compound; case; theory; remark; result
Mg substituting for Al at the Σ11 (113)[1-10] symmetric tilt grain boundary of L1₂ Al3Sc; 1.81 solute atoms per nm²; DFT-r2SCAN; -; "closest Mg-Sc approach 2.89 Å; closest Mg-Al approach 2.93 Å; Bader-analysis charge state of the magnesium solute (negative = electrons gained) 1.30 e; increase in normal expansion over the pure, solute-free grain boundary 0.03 Å"
a-InGaZnO (In:Ga:Zn = 3:2:1); "Ga atom (bonded to 5 O; 2.93 Å from the defect) at interstitial H (charge +1; as a hydroxyl; nearest metals Ga at 2.5 Å, In at 2.6 Å, Ga at 2.6 Å, In at 2.7 Å and In at 2.8 Å)"; DFT-r2SCAN; "not checked against measurements; a learned potential made the glass; without the cell's charged background, about 0.2 eV higher per unit of positive charge; with the core hole its sign may differ"; "initial-state Ga 1s core-level binding energy shift relative to the Ga average in the defect-free film -0.08 eV; initial-state chemical shift of the Ga 1s XPS binding energy from the same atom's defect-free value -0.06 eV"